DFT results

- erbium- and tantalum-doped TiO2 anatase (1 Er and 1 Ta in place of titanium in 8 formula units), lowest arrangement found, stress-free, space group P1, the ideal anatase cell's axes a ≤ b: LDA (remark: not checked against measurements; the cell is polar, so this may be a frozen ferroelectric's response; includes local shifts around the defects) ionic polarization P_ion (nominal charges) 4.0 μC/cm2
- wurtzite AlN alloyed with Sc at 50% of the cation sites, (0001) film at +2% biaxial strain, one quasi-random Al24Sc24N48 cell, lowest unconstrained path found for polarization reversal in 48 formula units: HSE06 on r²SCAN+rVV10 geometries calculated band-gap energy (at the transition state) 2.28 eV
- ZrO2 in Pca21, W on Zr's site: HSE06 (remark: a further charge may be stable) most positive stable charge 2 e
- Ru(0001) (clean surface), S atom (bonded to H and C, and to 2 Ru of the surface) of intact adsorbed PhSH, coverage 0.99 per nm²: RPBE ΔSCF on r²SCAN+rVV10 geometries (remark: not checked against measurements; at best metastable, as a reacted form is lower) core-level S 2p3/2 binding-energy shift (relative to S bonded to H and C in gaseous PhSH, after adding the adsorbate-free surface's work function) -0.36 eV
- the gas-phase dissociation C2HCl3 → CCl2CCl + H, parent molecule: trichloroethylene: CCSD(T)//ωB97X-D3(BJ) (remark: not checked against measurements) bond dissociation energy D_0 4.72 eV
- isolated neutral Li–Ne atom pair, lowest electronic state found, relative to the separate atoms: scalar-relativistic ωB97M-V (remark: not checked against measurements) V(r = 1.2 Å) 3.483 eV, V(r = 1.3 Å) 2.144 eV, V(r = 1.4 Å) 1.349 eV, V(r = 1.5 Å) 0.879 eV, V(r = 1.6 Å) 0.600 eV, V(r = 1.8 Å) 0.334 eV
- the gas-phase dissociative ionization e⁻ + HfCl4(OMe2) → HfCl4 + Me2O⁺ + 2 e⁻: ωB97M-V//ωB97X-D3(BJ) (remark: not checked against measurements) thermochemical threshold at 0 K 10.52 eV
- a-InGaZnO4 functionalized with OH at 6.9 groups/nm², O atom (in F4HOW; bonded to H and W, and to Ga of the surface) of the adsorbed product of the step O-WF5* + H2O → O-WF4(OH)* + HF (earlier: WF6 binds at O-H and loses F as HF), coverage 0.86 per nm²: PBEsol ΔSCF on r²SCAN+rVV10 geometries (remark: its lab check passed, but had no case like this; one small patch, and a learned potential made the glass; the surface is metastable, as it has a lower form; the product may have lower forms) BE(O 1s) relative to E_vac of the surface prior to adsorption (single-line experimental calibration) 537.64 eV, O 1s relative binding energy (substrate line set to zero) 2.99 eV
- molybdenum disilicide in I4/mmm, randomly distributed substitutional Mo on Si sites, 5.8 per 100 lattice sites, or 9% of the Si sites: PBEsol typical nearest-neighbour Mo–Mo separation 2.75 Å, typical nearest-neighbor distance from Mo to Si 2.57 Å, typical nearest-neighbour Si–Si separation 2.60 Å
- 2H-WS2 (P63/mmc) with N on 2.08% of the S sites (7.7×10²⁰ cm⁻³), bulk layered crystal, periodic array of neutral dopants, at the undoped r2SCAN+rVV10 lattice, no spin-orbit coupling: r²SCAN on r²SCAN+rVV10 geometries (remark: not checked against measurements) energy of the conduction valley at 0.25 of the way from K to H relative to the band edge (undoped host) 0.169 eV, change on doping in the energy of the conduction valley at 0.25 of the way from K to H relative to the band edge -0.093 eV
- orthorhombic Hf0.5Zr0.5O2 sandwiched between two TiN(111) electrodes, O atom (bonded to 2 Ti at 2.12 to 2.32 Å and 2 Zr at 2.13 to 2.17 Å; 2.9 Å from the defect's centre; 1.6 Å into the orthorhombic Hf0.5Zr0.5O2 from the electrode's outer plane that the polarization points towards) at Al on Ti's site (in the electrode's outer plane that the polarization points towards) in a stack: PBEsol ΔSCF on r²SCAN geometries (remark: atoms' shifts narrowly missed their lab check; one small model of the interface; includes a wider rearrangement of the stack; atoms move off their sites; the stack's own moments are left out) O 1s core-level shift (CLS) referenced to the same atom in the defect-free cell -0.35 eV, contribution of initial-state effects to the oxygen 1s XPS shift compared with the same atom without the defect -0.44 eV, O 1s chemical shift due to final-state effects, relative to the same atom in the defect-free system 0.09 eV
- Ni(CH2CHCH2)(CH2CCH2)(ads) → Ni(CH2CHCH2)(ads) + CH2CCH2(ads) on δ-Ni2Si(100) with Ni termination, axes b < a < c: optB88-vdW//rev-vdW-DF2 (remark: the same calculation in rev-vdW-DF2 missed its lab check) activation energy from the adsorbed reactant 0.55 eV